Calculated properties

HSE06 on r2SCAN geometries gives low-density amorphous SiO2 with a single Cu interstitial (charge 0, mean over cells' lowest sites) (remark: not checked against measurements; the glass is a bond-switching model) a solution energy relative to an isolated Cu atom of 0.27 eV.
HSE gives Cr incorporated on the Al sublattice (Cr_Al) in ordered In0.125Al0.875N [Cm, no. 8] (an ordered alloy, on the 4b site with 4 N neighbours at a mean 1.89 Å) (remark: this method missed its lab check on levels) a zero-phonon line (ZPL) for electron capture at q = +1 of 2.29 eV, a Franck–Condon shift for electron capture at charge +1 of 0.87 eV, a mean phonon energy ħω for electron capture at q = +1 of 91 meV, a lower limit of the Huang-Rhys parameter for electron capture at q = +1 of 9.6, a classical electron capture barrier for charge state +1 of 0.58 eV and a free-to-bound emission peak (radiative electron capture, initial q = +1) of 1.42 eV.
r2SCAN+rVV10 gives diffusion of the Al vacancy along the coincidence interface of Al-terminated θ-CuAl2(001) with two sheets of graphene (matched at 3:20 surface cells, rotated by 15°, graphene strained by 3.5% and -0.4%) (remark: the same calculation in r2SCAN missed its lab check; an idealized interface) a segregation energy of the defect from the CuAl2 lattice interior (negative = trapped at the boundary) of -0.46 eV.
rev-vdW-DF2 gives the reaction PhEt* → cyclo[C(CHCH3)CHCHCHCHCH]* + H* on Mo(111) (PhEt: ethylbenzene) a transition-state C–H bond length for the bond being broken of 1.56 Å, an absolute value of the transition-state imaginary frequency, frozen slab of 969 cm^-1, a net atomic Bader charges summed over the adsorbate in the transition state of -1.30 e and a zero-point energy correction to the forward activation energy of -0.13 eV.
RPBE + Boltzmann transport with electron-phonon scattering predicts that Heusler ScAu2In (remark: the same calculation in r2SCAN missed its lab check; the phonons aren't converged) has a phonon-limited electrical resistivity at 295 K of 21.1 μΩ·cm and a carrier mean free path of the electrons at 295 K, as the ρλ product over the electron-phonon resistivity of 5.39 nm.
r2SCAN + spin-orbit coupling + Boltzmann transport with a constant mean free path predicts that Zr2NiP [P21/m, no. 11] (r2SCAN structure, axes b < a < c) (remark: not checked against measurements) has a three-axis average of the transverse orbital MR at a field-mean free path product of 100 T nm of 1.6 %, a three-axis average of the transverse orbital MR at a field-mean free path product of 1000 T nm of 39 %, an orbital LMR at B × MFP = 100 T nm (mean of three axes) of 0.59 % and an orbital LMR at B × MFP = 1000 T nm (mean of three axes) of 14 %.
HSE gives an O vacancy (charge +1; the missing O was bonded to 1 In, 1 Ga and 2 Zn; nearest metals Ga at 1.9 Å, Zn at 2.2 Å, Zn at 2.3 Å, In at 2.4 Å and Zn at 3.3 Å) in amorphous InGaZnO4 (remark: not checked against measurements; a learned potential made the glass; it may ionize in a larger cell) an energy relative to the average of the states with one more and one fewer electron (positive means this form is never stable) of 0.90 eV.
ωB97M-V/SMD//B3LYP-D4 with 12 explicit outer waters predicts that the formation of [WO2(C9H6NO)(OH)(H2O)] from [WO2(OH)2(H2O)2] and C9H7NO in aqueous solution with release of 2 H2O (ligand, in any protonation state: 8-hydroxyquinolinate) (remark: not checked against measurements, and ωB97M-V/SMD's mean absolute error on binding constants is 1.8 log units) has a decimal logarithm of the equilibrium constant K at 25 °C of 8.5 and a standard Gibbs free energy of reaction at 25 °C of -48.8 kJ/mol.
PBEsol ΔSCF on r2SCAN+rVV10 geometries predicts that a C atom (in C2H6N; bonded to 3 H and N; one of 2 alike) of reacted Sn(NMe2)4 (split into C6H18N3Sn (on Ru) and C2H6N (on Ru)) on (0001) face of ruthenium with 25% of its hcp hollows filled by oxygen in a 2×2 superstructure (coverage 0.99 per nm²) (remark: not checked against measurements; other products may be lower) has a ΔBE(C 1s) relative to C bound to 3 H and N in TDMASn vapor after adding the pre-adsorption work function φ of -0.89 eV.
scalar-relativistic r2SCAN predicts that a single gas-phase pair of neutral K and Fe atoms (lowest electronic state found, relative to the separate atoms) (remark: not checked against measurements) has an interaction potential at an internuclear distance of 0.2 Å of 9368.4 eV, an interaction potential at an internuclear distance of 0.25 Å of 5847.4 eV, an interaction potential at an internuclear distance of 0.3 Å of 3796.3 eV, an interaction potential at an internuclear distance of 0.35 Å of 2542.4 eV, an interaction potential at an internuclear distance of 0.4 Å of 1767.3 eV and an interaction potential at an internuclear distance of 0.45 Å of 1275.8 eV.
optB88-vdW//rev-vdW-DF2 gives SiHCl2 adsorbed on Co/Si-terminated CoSi(100) precovered with 8.5 Cl per nm² (1.17 nm² cell) (remark: the same calculation in rev-vdW-DF2 missed its lab check on clean surfaces; the surface itself rearranges; the layer rearranges into a higher form than its reference, and a lower one may exist) an energy of formation from HCl(g), SiH4(g) and H2(g) of -0.77 eV and an adsorption energy relative to that on the clean surface (positive = destabilized) of 2.22 eV.
transition-state theory on rev-vdW-DF2//r2SCAN+rVV10 predicts that the reaction [C6H5S]* + Ru(EtCp)2 → EtCp* + [C6H5S]Ru(EtCp) (Ru(EtCp)2 = bis(ethylcyclopentadienyl)ruthenium) at a full inhibitor layer of benzenethiol (bound by PhSH → C6H5S* + ½ H2; 5.4 per nm²), less one molecule per cell, on clean Cu(111) (1.48 nm² cell, gas at 10 Pa) (remark: not checked against measurements; a higher saddle may lie on the way; an inhibitor lifts off the surface, over an unknown barrier; from a constrained structure, not a true saddle; the separated products may be too high; with estimated vibrations) has a log10(r_net / s⁻¹) per site at 150 °C, competing reactions neglected of -33.8, a log10(r_net / s⁻¹) per site at 250 °C, competing reactions neglected of -27.5 and a log10(r_net / s⁻¹) per site at 350 °C, competing reactions neglected of -23.1.
PBEsol on HSE06 geometries gives a Si vacancy defect (v_Si) in 3C-carborundum [F-43m, no. 216] (3C polytype, charge +1, spin 1/2, about C2v symmetry, nucleus: Si with 4 C at 1.86 to 1.90 Å, 3.72 Å from the atom with the most spin, mean of 4 alike) (remark: a lower, rearranged state exists; the state is in doubt; may be spin-contaminated) a site spin magnetisation (Voronoi-cell integration) of -0.002 electrons.
ωB97M-V//PBE0-D3(BJ) gives the gas-phase reaction Zr(OMe)4 → ZrH(OMe)3 + HCHO (remark: not checked against measurements; the saddle lies below the separated products) an enthalpy of activation at 298 K (one step) of 228.1 kJ/mol, a single-step Gibbs free energy barrier at 298 K and 1 bar of 225 kJ/mol, a single-step Gibbs free energy barrier at 500 K and 1 bar of 220 kJ/mol and a single-step Gibbs free energy barrier at 700 K and 1 bar of 214 kJ/mol.
HSE gives N_O in amorphous In-Ga-Zn-O (In:Ga:Zn = 2:1:1) (at an O site originally bonded to Ga at 1.86 Å, Ga at 1.88 Å, Zn at 2.10 Å, In at 2.14 Å, Fermi level at the conduction band minimum, against ½N2 and ½O2) (remark: a learned potential made the glass; not checked against measurements, and a related check on crystals missed; a single hole may be bound too weakly; one site in one model) a defect formation energy E^f[X^q] for q = 0 of 5.08 eV.
r2SCAN + spin-orbit coupling + Boltzmann transport with a constant relaxation time gives Li4RhH5 [I4/mmm, no. 139] (r2SCAN structure) (remark: the same calculation in r2SCAN missed its lab check on Hall coefficients for a constant mean free path) an ordinary low-field Hall coefficient R_H for B ∥ a at 295 K (negative for electrons) of -0.559 ×10⁻¹⁰ m³/C, an ordinary weak-field Hall coefficient at 295 K with the field along the c axis (negative for electron-like carriers) of -5.36 ×10⁻¹⁰ m³/C and an orientationally averaged weak-field ordinary Hall coefficient at 295 K of -2.16 ×10⁻¹⁰ m³/C.
transition-state theory on HSE06-D3(BJ)//r2SCAN+rVV10 predicts that the reaction N-H* + MoCl5 → N-MoCl4* + HCl at a full inhibitor layer of dichlorodimethylsilane (bound by SiMe2Cl2 + H* → SiC2H6Cl* + HCl; 2.6 per nm²), less one molecule per cell, on NH2/NH-terminated amorphous Si3N4 (4.3 NH2/nm², 4.3 NH/nm²) (1.16 nm² cell, gas at 10 Pa) (remark: not checked against measurements; its edge-sharing tetrahedra may be unusually reactive; one patch of a glass that a learned potential made; the slab has a lower form; with estimated vibrations) has a k_B T² d ln k/dT for the reaction from the adsorbed state at 400 °C of 1.12 eV, a log10 of the surface reaction rate constant relative to the adsorbed state, k in s⁻¹, T = 400 °C of 4.8, a lg(k_rev/s⁻¹), T = 400 °C of 4.2 and a log10 of the reaction probability at 400 °C of -4.0.
ωB97M-V/SMD//B3LYP-D4 predicts that the aqueous cleavage of the Ge-Te bond of GeH2(OH)-TeGeH3 (a cluster model of GeTe) by H3PO4 (3 further explicit waters, etchant at 1 mol/L, direct path with no adduct) (remark: this method missed its lab check; the vibrations don't confirm a saddle) has an electronic energy of the transition state relative to the separated reactants (Ge-O forms and Ge-Te breaks) of -0.3 kJ/mol.
HSE predicts that interstitial Au in bixbyite In2O3 [Ia-3] (with the pure elements as reservoirs) (remark: a lower state may be missing; not checked against measurements) has a defect formation energy at mid-gap of 3.42 eV, a preferred defect charge q with the electron chemical potential at mid-gap of 1 e, a charge-state +4 formation energy (E_F at the VB maximum) of 0.35 eV, a charge-state +3 formation energy (E_F at the VB maximum) of 0.58 eV, a charge-state +2 formation energy (E_F at the VB maximum) of 1.34 eV and a charge-state +1 formation energy (E_F at the VB maximum) of 2.12 eV.
r2SCAN molecular dynamics gives one impact of a neutral 8 eV He atom on bare W(100) (incident along the normal, on a line that passes 1.19 Å from W at the top and 1.11 Å from W 1.5 Å below the top, slab at 0 K, depths below the host's highest atom, negative above it) (remark: one trajectory, not a mean) an E_kin of the projectile at 24 fs of 3.80 eV, an E_kin of the projectile at 33.9 fs of 4.22 eV, an E_kin of the projectile at 46.2 fs of 6.66 eV, an E_kin of the projectile at 56.7 fs of 7.46 eV and an E_kin of the projectile at 63.5 fs of 7.51 eV.
r²SCAN predicts that Cl substituting for Al at the RuAl(110)/Ti-terminated TiN(111) coincidence interface (solute substitution for Al at a distance of 1.5 Å from the interface plane, one solute per 1.64 nm², 13:21 surface-cell coincidence, 11.3° rotation, strain on TiN 1.7% and -1.2%) (remark: not checked against measurements; an idealized interface, with no sites tried inside the TiN) has a segregation energy E_seg (zero: solute substituting in bulk RuAl, negative: bound) of -1.50 eV.
RPBE ΔSCF on r2SCAN+rVV10 geometries predicts that an Al atom (bonded to 2 C and 2 Cl; one of 2 alike) of gaseous chlorodimethylaluminium dimer ([AlMe2Cl]2) (isolated molecule) (remark: its lab check passed, but lacked some of these elements; its calibration, in a metal, may not carry over) has an Al 2p3/2 core ionization energy (vacuum-level reference, calibrated using one measured peak) of 79.93 eV.
HISS predicts that Pd incorporated on the Al sublattice (Pd_Al) in corundum (aluminium oxide) (net spin 1 μB at charge 0 and 2 μB at charge -1) has a mass-weighted displacement ΔQ between charge states 0 and -1 of 1.69 amu^½ Å and a largest atom displacement on changing charge state, 0/-1 of 0.14 Å.
RPBE on r2SCAN+rVV10 geometries gives Cr single atom + V_S(top) in free-standing 1T-PtS2 monolayer (remark: the same calculation in r2SCAN+rVV10 missed its lab check; a lower state that displaces an atom of the sheet isn't counted) a maximum binding energy over all sites, relative to the free atom (positive = bound) of 2.50 eV and an energy of the most strongly bound site measured from the adatom state on the pristine sheet of -1.16 eV.
B3LYP-D4/C-PCM with no outer waters gives the aqueous [In(C2H2O2S)(H2O)4]⁺ ion (distorted octahedral, singlet, ligand bound by 1 carboxyl O and 1 thiol S; ligand, in any protonation state: thioglycolate) a highest harmonic vibrational frequency of 3808 cm^-1.
dielectric-dependent range-separated hybrid r2SCAN predicts that Mn_W–H_ad defect pair in a free-standing trigonal-prismatic (2H) WSe2 monolayer has a favored charge state with the Fermi energy at the gap centre of 0.00 e, a stable charge state, max. of 1 e and a lowest thermodynamically stable charge state of -1 e.
rev-vdW-DF2 gives solid CH3NOSi (SMILES O=C=N[SiH3]) (molecular crystal, space group Pnma, 4 formula units per primitive cell) (remark: this method missed its lab check on differences between like compounds) a ZPE correction to the sublimation energy of -4.7 kJ/mol.
scalar-relativistic CCSD(T) predicts that an isolated pair of neutral Ar and Zr atoms (lowest electronic state found, relative to the separate atoms) (remark: not checked against measurements) has an interaction potential at an internuclear distance of 2.4 Å of 0.820 eV, an interaction potential at an internuclear distance of 2.6 Å of 0.477 eV, an interaction potential at an internuclear distance of 2.8 Å of 0.324 eV and an interaction potential at an internuclear distance of 3 Å of 0.242 eV.
RPBE//r2SCAN+rVV10 predicts that the reaction Sc(py)2* + 3 F* → Sc vacancy + ScF3(py)2(g) (py = pyridine) at a top Sc atom (originally bonded to 5 F) on ScF3(100) at its fivefold site (1.62 nm² cell) (remark: not checked against measurements; a state may be metastable; the vacancy's form may be peculiar to r2SCAN+rVV10) has an E_des(etch product) of 2.72 eV.
r²SCAN gives the Σ17 (530) symmetric grain boundary with tilt axis [001] in fcc-Au (remark: not checked against measurements) a work of separation relative to the crystal's relaxed free surfaces of 1.81 J/m2 and a bulk W_sep on the GB planes of 2.23 J/m2.
r2SCAN+rVV10 gives a Pca2_1 HfO2 (001) slab in vacuum (6 cation layers) (polar axis c, with 2 × (O replaced by NH) on each face per 26 Å² cell, faces named by its polarization as cut) (remark: not checked against measurements; the film left that phase as it relaxed, and what it became depends on the search) a separation of cation layers 1 and 2 (layer 1 at the face with positive polarization charge) of 2.496 Å, a separation of cation layers 2 and 3 (layer 1 at the face with positive polarization charge) of 2.611 Å, a separation of cation layers 3 and 4 (layer 1 at the face with positive polarization charge) of 2.605 Å, a separation of cation layers 4 and 5 (layer 1 at the face with positive polarization charge) of 2.611 Å and a separation of cation layers 5 and 6 (layer 1 at the face with positive polarization charge) of 2.496 Å.
LAK on r2SCAN geometries predicts that the metal atom (of those within 4 Å) whose 1s level changes most at interstitial H (charge +1) in amorphous InGaZnO_x (In/Ga/Zn molar ratio 1/1/4) (remark: such values missed their lab check, which had only other elements; a learned potential made the glass; most sites include a lasting rearrangement of the glass) has a 4-site mean of the magnitude of C_Q = eQV_zz/h for In-115 where the atom in question is In of 271 MHz, a magnitude of the ¹¹⁵In NQCC C_Q, lowest of 4 In-occupied sites of 216 MHz, an unsigned quadrupolar coupling C_Q of the ¹¹⁵In nucleus, greatest value among 4 sites where the species is In of 358 MHz and a 1σ spread in the magnitude of C_Q(¹¹⁵In) across 4 In sites of 64 MHz.